Crystal, Theory, Remark, Migration barrier of the pair of substitutional Sb and a vacancy on Ir sites [eV]
lattice diffusion of Sb in fcc Ir, r2SCAN, this method missed its lab check, 2.71